Crystal	Symmetry	System	Functional	Volume [A^3/atom]
Hg1 Se2 Te2 Zn3	P3m1, #156	+3% biaxial strain in the (0001) plane	PBEsol+U	27.2
TiPdSi2	Pmc21	-	PBE	14.9